DFT results

optB88-vdW on rev-vdW-DF2 geometries gives an ordered monolayer of the carboxylic acid C12H24O3 (R-COOH → RCOO* + H*, R = 11-hydroxyundecyl, H* on a surface anion) on HfO$_{2}$(-111) (monoclinic, clean surface) (surface density 2.29 molecules per nm², 1 in each cell) (remark: this kind of calculation missed its lab check; such changes were mostly too negative) a WF shift vs. uncoated substrate (flat-band vacuum-level step) of -2.05 eV.
rev-vdW-DF2 predicts that an ordered monolayer of the thiol C11H22S (R-SH → RS* + ½ H2, R = undec-10-enyl) on bare Cu(111) (5.21 molecules per nm², 2 per cell) (remark: this kind of calculation missed its lab check; without the metal adatoms that real thiolates bind; such changes were mostly too negative) has a ΔWF upon coating of -1.11 eV.